Calculated properties

Within transition-state theory on optB88-vdW//r²SCAN+rVV10, the reaction Ru(chd)(CO)2* + H2 → Ru(chd)(CO)2(H2) (which leaves the surface) on methylated amorphous SiO2 (a model of SiOCH), with 2.8 Si-CH3 and 1.4 OH per nm², carrying the product of Ru(chd)(CO)3 → Ru(chd)(CO)2* + CO (1.45 nm² cell, gas at 10 Pa) (remark: not checked against measurements; one patch of a glass that a learned potential made; the slab may have a lower form) is found to have a k_B T² d ln k/dT for the reaction from the adsorbed state at 250 °C of 0.36 eV, a log10(k/s⁻¹) from the adsorbed state at 250 °C of 8.6, a log10 of the backward rate constant (s⁻¹) at 250 °C of 10.2, a log10 k_des (k_des in s⁻¹) for the gaseous product at 250 °C of 12.2 and a log10 of the probability of reaction per gas-surface collision at 250 °C of -3.3.